Computed values

We ran finite-field PBEsol on those unreacted O-H bonds that were held in place (15 per cell) around the step O-H* + HfCl4 → O-HfCl3* + HCl on (0001)-oriented α-Al2O3 with a hydroxylated surface (15.3 bridging OH sites/nm²) (1.4 nm² supercell) (remark: not checked against measurements; the product may have lower forms; each bond is taken as a local mode) and found that its summed infrared intensity of their stretches (after the step, field normal to the surface) is 102 km/mol.